Calculated properties

Calculations on PF$_2$O(ads) → PFO(ads) + F(ads) on the Rh(211) surface with harmonic transition-state theory on r²SCAN+rVV10//rev-vdW-DF2 (remark: the same calculation in rev-vdW-DF2 missed its lab check on barriers; the slab's lower magnetic state isn't used) yield a log10(k$_1$/s⁻¹), forward step, T = 200 °C of 3.8, a log10(k$_1$/s⁻¹), forward step, T = 300 °C of 5.4, a log10(k$_1$/s⁻¹), forward step, T = 400 °C of 6.5 and a lg(k$_{rev}$/s⁻¹) at 300 °C, site-normalised, unit coverages of 3.8. With HSE06+rVV10 on r²SCAN+rVV10 geometries, we obtain for one Ti atom on free-standing pristine graphene, at 6% biaxial tension (remark: the same calculation in r2SCAN+rVV10 missed its lab check) a maximum binding energy over all sites, relative to the free atom (positive = bound) of 2.15 eV and a penetration transition-state energy vs. free atom of 2.50 eV.